Simulation summary

| Crystal | Space group | Case | Theory | Remark | Result |
|---|---|---|---|---|---|
| gas-phase reaction Zn(NMe2)2 + H2O → Zn(NMe2)(OH) + HNMe2 | - | - | transition-state theory on ωB97M(2)//PBE0-D3(BJ) | not checked against measurements; the reactants first form a complex; the barrier from the reactants' complex may be much higher | lg(k′/s⁻¹) at 200 °C and 100 Pa coreactant partial pressure, pseudo-first-order 5.2; lg(k′/s⁻¹) at 300 °C and 100 Pa coreactant partial pressure, pseudo-first-order 4.8; lg(k′/s⁻¹) at 400 °C and 100 Pa coreactant partial pressure, pseudo-first-order 4.6 |
| gaseous HfH3Cl | - | name: chlorotrihydridohafnium | CCSD(T)//ωB97X-D3(BJ) | not checked against measurements | first vertical ionization energy 11.18 eV; adiabatic ionization energy (rearranged cation) 9.02 eV; electron affinity (vertical) 0.43 eV; electron affinity (adiabatic) 0.67 eV; VDE of the anion 1.14 eV |
| clean ruthenium (0001) surface | - | reaction Ru(cymene)(chd) → C16H21Ru* + H* (by C-H scission; Ru(cymene)(chd) = (1,3-cyclohexadiene)(p-cymene)ruthenium) at a full inhibitor layer of acetylacetone (enol) (bound by Hacac → C5H7O2* + ½ H2; 2.5 per nm²), supercell area of 1.57 nm² | r²SCAN+rVV10 | not checked against measurements; the inhibitors move aside, over an unknown barrier | transition-state energy relative to the separated reactants 1.04 eV; activation barrier from the adsorbed state 2.09 eV; ETS(inhibited) − ETS(uninhibited), each at its best site 3.41 eV |
| the gas-phase dissociative electron attachment e⁻ + RhCl(PF3) → RhCl + PF3⁻ | - | - | ωB97M-V//ωB97X-D3(BJ) | not checked against measurements; a ground state's spin is unsure | minimum energy thermochemically required for the reaction at 0 K 2.00 eV |
| Σ3 (44-5)/(-2-27)[1-10] ATGB in fcc Rh | - | - | r²SCAN | not checked against measurements | work of separation 3.90 J m-2 |
| cleavage of the Ti-N bond by aqueous F⁻ in the Ti(OH)3-NH2 cluster model of an oxidized Ti nitride surface | - | 3 extra explicit H2O, [etchant] = 1 M, incoming ligand coordinates to the metal first | ωB97M-V/SMD//B3LYP-D4 | this method missed its lab check; includes the metal's uptake of water; the metal may hold too few waters | ΔGRC relative to isolated reactants (T = 25 °C) 5.1 kJ/mol; Gibbs free energy change at 25 °C from the separated reactants to transition state 1 (Ti-F bond-forming step) 15.7 kJ/mol; intermediate free energy referenced to the free reactants (bond not yet broken, entering group other than water bonded to the metal, 25 °C) -24.6 kJ/mol; ΔG of TS2 vs. separated reactants (Ti–N cleavage, 25 °C) -1.3 kJ/mol; ΔG(separated reactants → product complex) at 25 °C -10.9 kJ/mol |
| gas-phase reaction ZrCp(OEt)3 → ZrCp(OEt)2 + OEt | - | - | PBE0-D3(BJ) | - | length of the Zr-O bond to the dissociating ligand before dissociation 1.937 Å; cumulative Wiberg-Mayer bond order of the leaving ligand to the remaining fragment 0.96; relaxed bond force constant k_relaxed for the bond that dissociates 321 N/m; QTAIM charge of the leaving ligand in the reactant -0.65 e; unrelaxed electronic dissociation energy 481 kJ/mol |
| reaction Ru(dmbd)(CO)3* → Ru(CH3C(CH)C(CH2)CH3)(CO)3* + H* on Ru/Si-terminated CsCl-type RuSi(110) precovered with 1.2 dmbd per nm² | - | 1.7 nm² cell, dmbd: 2,3-dimethylbutadiene | RPBE//rev-vdW-DF2 | - | apparent activation energy relative to the gas-phase reactant 2.09 eV; ΔEa,app (covered − clean), with gas-phase reference states 0.21 eV |
| gaseous Mo(PhEt)(CO)⁻ | - | doublet, anion of: carbonyl(ethylbenzene)molybdenum | PBE0-D3(BJ)//ωB97X-D3(BJ) | - | quartet–doublet electronic energy gap (EQ − ED) 0.26 eV |
| aqueous cleavage of the Si-N bond of Si(NH2)2(OH)-NHSiH3 (a cluster model of silicon nitride) by water (helped by NH4⁺) | - | 3 additional explicit water molecules, 1 M etchant, associative mechanism | LC-ωPBE-D3(BJ)/SMD//B3LYP-D4 | this method missed its lab check | ΔGRC relative to isolated reactants (T = 25 °C) 20.8 kJ/mol; Gibbs energy of activation for TS1 measured from the separated reactants (Si-O formation and H transfer, 25 °C) 44.2 kJ/mol; relative Gibbs energy of intermediate 1 (adduct, 25 °C, separated reactants = 0) -6.1 kJ/mol; TS2 free energy referenced to the free reactants (H-transfer step, T = 25 °C) 11.0 kJ/mol; Gibbs free energy change from the separated reactants to the second intermediate, an adduct, at 25 °C -3.7 kJ/mol; relative free energy ΔG of the adduct INT3 at 25 °C with the separated reactants as reference 0.1 kJ/mol |
| isolated system of one neutral selenium atom and one neutral tellurium atom | - | zero of energy at infinitely separated atoms, lowest electronic state obtained | scalar-relativistic r²SCAN | not checked against measurements | V(r = 2.2 Å) -3.191 eV |
| rutile TiO2 with 2 Al for Ti and 1 O vacancy in 8 formula units | - | lowest arrangement found, (110) film at +2% biaxial strain, space group Cm, the ideal rutile cell's axes a ≤ b | LDA | not checked against measurements; the cell is polar, so this may be a frozen ferroelectric's response; undoped rutile TiO2 comes out much too soft; includes local shifts around the defects | P_ion (formal charges) 13.8 μC/cm² |
| amorphous In-Ga-Zn oxide (In:Ga:Zn = 4:2:3) | - | O atom (bonded to 2 In and 2 Ga; 3.41 Å from the defect) at an O vacancy holding two H (charge 0; as two H on metals; the missing O was bonded to 4 In; nearest metals In at 2.1 Å, In at 2.2 Å, In at 2.6 Å, In at 2.6 Å and In at 3.3 Å) | r²SCAN | not checked against measurements; a learned potential made the glass; with the core hole its sign may differ | initial-state ΔBE(O 1s) vs. the O mean in the defect-free film -0.19 eV; initial-state O 1s core-level binding energy shift relative to the same atom in the defect-free structure -0.04 eV |
| [ReO2Cl2(OH)(H2O)] species in an aqueous medium | - | distorted octahedral singlet complex | ωB97M-V/SMD//B3LYP-D4 with no outer waters | - | lowest Re–Cl Wiberg bond index 0.49; highest Wiberg bond index (WBI) between Re and Cl 0.68; min. WBI(Re=O) 1.71; greatest Wiberg BO of any Re–oxo bond 1.75; rhenium–hydroxo Wiberg bond order (WBO) 0.83; Re–O(water) Wiberg bond order 0.20 |
| indium phosphide | F-43m | silicon on the indium sublattice at the In-core 30° Shockley partial dislocation, Burgers vector 1/6⟨112⟩, line along ⟨110⟩, glide plane (111), core structure: glide set, with its core atoms paired along the line, one defect per 16.7 Å of line | HSE06 on r²SCAN geometries | not checked against measurements | most stable charge state at the dislocation core with the Fermi level 65% of the way up the gap 1 e; stable q (bulk site, EF 65% of the way from VBM to CBM) 1 e |
| bare Ag(111) substrate | - | ordered monolayer of the carboxylic acid C5H10O2 (R-COOH → RCOO* + ½ H2, R = butyl) | r²SCAN+rVV10 on rev-vdW-DF2 geometries | not checked against measurements; a small difference, which magnifies errors | ΔE_rxn per additional molecule for a coverage change from 3.97 to 4.63 nm⁻² (exothermic if negative) -0.3 eV; ΔE_rxn per additional molecule for a coverage change from 4.63 to 5.56 nm⁻² (exothermic if negative) -1.2 eV |